At the DFT-PBEsol level, YVN2 (R-3m) shows a C13 of 151.8 GPa, a C33 of 466.9 GPa, a C44 of 180.1 GPa, an isotropically averaged Drude plasma energy of 3.505 eV, a Drude ħω_p (ab-plane component) of 3.661 eV and a bare c-axis plasma frequency ω_p,c of 3.172 eV.